First-principles data

1. individual Co atom on the (110) surface of Ir: GGA-PBEsol distance to the nearest Ir atom (at its lowest site) 2.41 Å, height above the clean surface's outermost atom (at its lowest site) 1.14 Å, Bader charge (at its lowest site) 0.34 e, magnitude of its Hirshfeld spin moment (at its lowest site) 1.87 μB